Compound & Space group & Case & Theory & Remark & Result \\
\hline
NpSe3 & P21/m & sheet, 2 layers & HSEsol & - & largest spin moment on one atom 3.096 μB \\
Ba$_2$MgF$_6$ & P$\bar{3}$m1 & O substituting for F ($\mathrm{O_{F}}$), 1/18 substitution & TASK & - & net spin moment of the cell 0.998 μB; largest spin moment on one atom 0.778 μB \\
GeSiO4 & Cmmm & (010) surface, 12.3 Å film & LDA & - & electron affinity 5.53 eV \\
InSnTe & R-3m & sheet, 2 layers & SG4 & - & electron affinity 4.44 eV \\
Mg3YCu3 & - & (0001) film, about 9 Å thick (on the ordered crystal's own axes), with Cd for the outermost Mg & HSE06 & - & work function 3.76 eV \\
Pd$_3$Ni$_3$Ge$_2$Si & P31m & - & HSE06 & - & density of states within about 0.4 eV of the Fermi level 0.204 states/eV per atom \\
HfNb$_2$Ge & Cmcm & - & r2SCAN & - & density of states within about 0.2 eV of the Fermi level 0.574 states/eV per atom \\
Sc$_3$N$_2$ & P$\bar{3}$m1 & neutral N vacancy defect ($\mathrm{Vac_{N}}$), 35-atom supercell, Sc-rich conditions & HSE06 & doubtful: it includes the strain energy of another functional's geometry & defect formation energy 0.63 eV \\
ordered In$_{2.5}$Ga$_{0.5}$S$_4$ & I$\bar{4}$ & neutral In vacancy defect ($\mathrm{Vac_{In}}$) (6-fold site), 28-atom supercell, referenced to the pure elements & LDA & doubtful: it includes the strain energy of another functional's geometry & defect formation energy 0.45 eV \\
Zr$_3$GeN$_2$ & P6$_3$/mmc & Hf substituting for Zr ($\mathrm{Hf_{Zr}}$) (3-fold site), 1/18 substitution & r²SCAN+SOC & - & density of states within about 0.4 eV of the Fermi level 0.331 states/eV per atom \\
CrAl & Imma & (110) surface, 3.7 Å film & LDA & - & work function 4.24 eV \\
ordered Pt$_3$Ge$_{1.5}$Si$_{0.5}$ & C2/m & neutral Pt antisite on the Ge site ($\mathrm{Pt_{Ge}}$) (8-fold site), 30-atom supercell & LDA & - & density of states within about 0.4 eV of the Fermi level 0.350 states/eV per atom \\
Zr$_2$MnRh & - & (110) thin film, thickness of about 11 Å, with substitution of the outermost Mn by Ni & PBEsol & - & mean distance to the nearest neighbour 2.675 Å; height between the outermost atoms 9.130 Å; distance from a replaced site to the nearest atom of the rest of the film 2.564 Å \\
CaPtF$_6$ & R$\bar{3}$ & Mg substituting for Ca ($\mathrm{Mg_{Ca}}$), 1/4 substitution & r2SCAN & - & lattice constant a 5.144 Å; lattice constant c 14.60 Å; mean distance from the doped site to its 6 nearest neighbours 2.044 Å; change in volume per atom -4.724 % \\
ZrTe2 & R-3m & sheet, 2 layers & rVV10 & - & density of states within about 0.2 eV of the Fermi level 0.298 states/eV per atom \\
Hf3Rh2NiInAl2 & Cm & - & HSE12s & - & density of states within about 0.4 eV of the Fermi level 0.368 states/eV per atom \\